Task: estimate the r2SCAN+U result for Mn₂TiIrO₆ (space group R3).
Answer: largest atomic magnetic moment 4.01 Bohr magnetons, saturation magnetisation μ_0M_s 0.96 T, unsigned degree of spin polarisation at EF 100 % and energy of the lowest non-ferromagnetic order relative to the ferromagnetic state 30.5 meV per magnetic atom

Q: What does an optimally tuned hybrid with spin-orbit coupling give for Tl₃BaCl₅ (space group P4/nmm)?
A: The theoretical energy band gap is 4.54 eV.

Task: estimate the GGA-PBE result for LiNi₂Ga (space group I4/mmm).
Answer: E_form -0.34 eV atom⁻¹

Q: What does r²SCAN give for LiAlS₂ (space group R32)?
A: The magnetic moment per atom is 0.00 Bohr magnetons per atom.